Computed values

PbBi2O6 (P42/mnm, tetragonal)
functional: r2SCAN meta-GGA
N(EF) with SOC: 0.30 per eV per atom